{"compound": "Ag8Hg3Sn4WSe16", "space_group": "P1", "system": "(011) surface", "method": "r²SCAN+rVV10", "remark": "may be polar", "surface energy σ [J/m^2]": 0.36}
{"compound": "PrSc15In16O48", "space_group": "R3", "method": "r²SCANh", "remark": "4f levels left out", "computed electronic band gap [eV]": 4.65}
{"compound": "moissanite-6H (SiC)", "system": "Si-site Fe", "method": "the study of a defect (r²SCAN, against HSE06's band edges)", "energy of formation of the defect with the Fermi energy at the gap centre, in the growth limit that favours it [eV]": 3.28}
{"compound": "Zn₈Ti₇RuN₁₆", "space_group": "P1", "method": "r²SCANh", "net spin moment [Bohr magnetons per atom]": 0.00}
{"compound": "Bi₂PdO₄(1 1 1) surface", "space_group": "P4/ncc", "method": "r²SCAN", "surface energy σ [J/m^2]": 0.64}
{"compound": "Hf₆Zn₆N", "space_group": "Fd3̄m", "method": "r²SCAN+rVV10", "crystallographic density Dx [g/cm3]": 11.78, "formation energy with respect to competing phases [meV atom⁻¹]": -8, "cohesive energy [eV/atom]": 4.81, "DOS at EF [per eV per atom]": 0.80}
{"compound": "MgCd3O4", "space_group": "P-43m", "system": "interstitial F", "method": "the study of a defect (r²SCAN, against HSE06's band edges, with one trapped carrier's self-interaction removed)", "energy of formation of the defect with the Fermi energy at the gap centre, in the growth limit that favours it [eV]": 2.70, "interstitial E_f at EF = Eg/2 (elemental chemical potential) [eV]": -0.63}
{"compound": "Sr24YIr7O48", "space_group": "P-1", "method": "r²SCAN", "remark": "the magnetic order is undecided", "maximum local moment m_max [μB]": 1.20, "spontaneous magnetization [T]": 0.04, "absolute spin polarisation at the Fermi level [%]": 12, "lowest energy among non-FM spin configurations, referenced to FM [meV per magnetic atom]": -14}
{"compound": "LiPa3O8", "space_group": "Pm-3m", "method": "r²SCAN", "G [GPa]": 83, "Young's modulus [GPa]": 217}
{"compound": "hexagonal YGaO₃", "space_group": "P6₃cm", "method": "HSE", "computed smallest direct band-gap energy Eg,dir [eV]": 4.79}
{"compound": "Co2AlSi2", "space_group": "P-3m1", "method": "LDA", "cell volume per atom [Å3/atom]": 11.7}
{"compound": "Ag₂ZnSiO₄(0 1 0) surface", "space_group": "Pc", "method": "the study of adsorption in HSE06 (starting from r²SCAN's structures)", "energy of adsorption of CO from the Heyd–Scuseria–Ernzerhof (HSE06) functional [eV]": -0.50}